DFT results

Mn2Zn5 [C2/c] by r²SCAN -> total magnetic moment per atom 0.00 Bohr magnetons per atom